Computed values

[ωB97M-V//ωB97X-D3(BJ)] reaction IrH2Cl(g) → IrH2(g) + Cl(g) (remark: not checked against measurements): bond dissociation energy at 0 K = 3.41 eV
[PBE0-D3(BJ)//ωB97X-D3(BJ)] loss of OAc from Ni(OAc)2 to give Ni(OAc) in the gas phase (remark: not checked against measurements; a ground state's spin is unsure): bond dissociation energy at 0 K = 4.08 eV
[CCSD(T)//ωB97X-D3(BJ)] gas-phase dissociation BH2(OMe) → BH2 + OCH3 (remark: not checked against measurements): bond dissociation energy at 0 K = 6.03 eV
[ωB97M-V//ωB97X-D3(BJ)] the gas-phase dissociation SnHMe2 → SnMe2 + H (remark: not checked against measurements): bond dissociation energy at 0 K = 1.95 eV
[B2GP-PLYP-D3(BJ)//ωB97X-D3(BJ)] gas-phase dissociation SnCl2(NCMe) → SnCl2 + MeCN, NCMe: acetonitrile (remark: not checked against measurements): bond dissociation energy at 0 K = 0.62 eV
[CCSD(T)//ωB97X-D3(BJ)] loss of NH2 from MoOCl(NH2) to give MoOCl in the gas phase (remark: not checked against measurements; some of this molecule's thresholds have a large triples correction; a ground state's spin is unsure): bond dissociation energy at 0 K = 3.68 eV
[r2SCAN-D4//ωB97X-D3(BJ)] gas-phase dissociation SnH2(NHMe2) → SnH2 + HNMe2 (remark: not checked against measurements): bond dissociation energy at 0 K = 1.12 eV
[ωB97M-V//ωB97X-D3(BJ)] the gas-phase dissociation Si(NH2)4 → Si(NH2)3 + NH2 (remark: not checked against measurements): bond dissociation energy at 0 K = 4.92 eV
[CCSD(T)//ωB97X-D3(BJ)] reaction LaI3(g) → LaI2(g) + I(g) (remark: not checked against measurements): bond dissociation energy at 0 K = 3.85 eV
[ωB97M-V//ωB97X-D3(BJ)] reaction TiCl3(NH3)(g) → TiCl2(NH3)(g) + Cl(g) (remark: not checked against measurements): bond dissociation energy at 0 K = 4.41 eV
[r2SCAN-D4//ωB97X-D3(BJ)] the gas-phase dissociation GaH(NEtMe) → GaH + NEtMe (remark: not checked against measurements): bond dissociation energy at 0 K = 1.68 eV
[ωB97M-V//ωB97X-D3(BJ)] the gas-phase dissociation RuH(PF3)4 → Ru(PF3)4 + H (remark: not checked against measurements): bond dissociation energy at 0 K = 2.79 eV
[B2GP-PLYP-D3(BJ)//ωB97X-D3(BJ)] reaction Si2H5(g) → SiH3SiH(g) + H(g) (remark: not checked against measurements): bond dissociation energy at 0 K = 3.04 eV
[B2GP-PLYP-D3(BJ)//ωB97X-D3(BJ)] gas-phase dissociation AsH2Ph → AsH2 + Ph (remark: not checked against measurements): bond dissociation energy at 0 K = 3.15 eV
[PBE0-D3(BJ)//ωB97X-D3(BJ)] gas-phase dissociation Hf(EtCp)(NMe2)3 → Hf(EtCp)(NMe2)2 + NMe2 (remark: not checked against measurements): bond dissociation energy at 0 K = 3.70 eV
[PBE0-D3(BJ)//ωB97X-D3(BJ)] the gas-phase dissociation TaCl3(NH2) → TaCl2(NH2) + Cl (remark: not checked against measurements; a ground state's spin is unsure): bond dissociation energy at 0 K = 4.51 eV
[B2GP-PLYP-D3(BJ)//ωB97X-D3(BJ)] reaction TiBr2(g) → TiBr(g) + Br(g) (remark: not checked against measurements): bond dissociation energy at 0 K = 4.44 eV
[ωB97M-V//ωB97X-D3(BJ)] reaction CF3CHO(g) → CF2CHO(g) + F(g), parent molecule: trifluoroacetaldehyde (remark: not checked against measurements): bond dissociation energy at 0 K = 4.81 eV
[ωB97M-V//ωB97X-D3(BJ)] gas-phase dissociation tBu-dad → (CH3)3CNCHCHNC(CH2)(CH3)2 + H, parent molecule: 1,4-di-tert-butyl-1,4-diazabutadiene (remark: not checked against measurements): bond dissociation energy at 0 K = 4.34 eV
[r2SCAN-D4//ωB97X-D3(BJ)] loss of OH from TaF(OH) to give TaF in the gas phase (remark: not checked against measurements; a ground state's spin is unsure): bond dissociation energy at 0 K = 5.81 eV
[ωB97M-V//ωB97X-D3(BJ)] gas-phase dissociation Te(NHMe)2 → Te(NHMe) + NHMe (remark: not checked against measurements): bond dissociation energy at 0 K = 2.01 eV
[CCSD(T)//ωB97X-D3(BJ)] gas-phase dissociation PCl2(NEtMe) → PCl2 + NEtMe (remark: not checked against measurements): bond dissociation energy at 0 K = 3.15 eV
[r2SCAN-D4//ωB97X-D3(BJ)] gas-phase dissociation TaF5(NHMe2) → TaF4(NHMe2) + F (remark: not checked against measurements): bond dissociation energy at 0 K = 6.41 eV
[ωB97M-V//ωB97X-D3(BJ)] the gas-phase dissociation VOF2 → VOF + F (remark: not checked against measurements; unsure, as CCSD(T) disagrees): bond dissociation energy at 0 K = 5.45 eV
[r2SCAN-D4//ωB97X-D3(BJ)] loss of CF3 from CF3CH2OCF2CHF2 to give CHF2CF2OCH2 in the gas phase, parent molecule: 1,1,2,2-tetrafluoroethyl 2,2,2-trifluoroethyl ether (remark: not checked against measurements): bond dissociation energy at 0 K = 3.73 eV
[CCSD(T)//ωB97X-D3(BJ)] the gas-phase dissociation GeMeBr3 → GeMeBr2 + Br (remark: not checked against measurements): bond dissociation energy at 0 K = 3.37 eV
[B2GP-PLYP-D3(BJ)//ωB97X-D3(BJ)] reaction GeH2Cl(g) → GeH2(g) + Cl(g) (remark: not checked against measurements): bond dissociation energy at 0 K = 3.03 eV
[r2SCAN-D4//ωB97X-D3(BJ)] gas-phase dissociation Ga(NEtMe)2 → Ga(NEtMe) + NEtMe (remark: not checked against measurements): bond dissociation energy at 0 K = 1.01 eV
[r2SCAN-D4//ωB97X-D3(BJ)] the gas-phase dissociation RhBr(CO)2 → Rh(CO)2 + Br (remark: not checked against measurements): bond dissociation energy at 0 K = 3.34 eV
[B2GP-PLYP-D3(BJ)//ωB97X-D3(BJ)] gas-phase dissociation MoOCl(OEt) → MoCl(OEt) + O (remark: not checked against measurements): bond dissociation energy at 0 K = 6.95 eV
[CCSD(T)//ωB97X-D3(BJ)] reaction SeOBr(g) → SeBr(g) + O(g) (remark: not checked against measurements): bond dissociation energy at 0 K = 3.82 eV
[r2SCAN-D4//ωB97X-D3(BJ)] gas-phase dissociation Rh(acac)(C2H4)2 → Rh(C2H4)2 + acac, acac: acetylacetonato (remark: not checked against measurements): bond dissociation energy at 0 K = 3.90 eV